First-principles data

PBE gives TmNiGe₂ (Immm) an E_form of -0.7 eV atom⁻¹.